Crystal, Case, Functional, Remark, Result
extra O atom at an interstitial site near the amorphous Al₂O₃/amorphous InGaZnO₄ interface, "on the a-Al₂O₃ side, 5.0 Å from interface 2, bonds: 1 O at charge +2, 3 Al at charge -2", HISS, one site in one model; a metastable level in HSE06; its depth differs with its charge; the same calculation in HSE06 missed its lab check, defect level (+1/0) above E_V of a-InGaZnO₄ 1.29 eV
an O vacancy with added Se near the interface of amorphous SiO2 on amorphous InGaZnO4, 1.3 Å into the amorphous InGaZnO4 from interface 1, HISS, one site in one model; a metastable level in HSE06; the glass itself may hold the carrier; includes a wider rearrangement of the stack; the same calculation in HSE06 missed its lab check, defect level (+2/+1) above E_V of a-InGaZnO₄ 2.94 eV